Computed values

hybrid DFT (HSE06) predicts that FePtNi2 [I-4m2] (remark: doubtful: it includes the strain energy of another functional's geometry) has an E_f of -0.4 eV/atom.
DFT (r2SCAN) gives a two-dimensional crystal of Ag2HfCl6 an ionization energy of 7.1 eV.
DFT (r2SCAN) predicts that Ti3VC2N2 (010) [C2/m] (7.5 Å slab) has an average nearest-neighbor distance ⟨d_NN⟩ of 1.999 Å, a film thickness (nucleus to nucleus) of 6.097 Å and a shortest nearest-neighbor distance of 1.907 Å.
SG4 predicts that VRuGa (100) [I4mm] (10.5 Å slab) has a workfunction of 4.1 eV.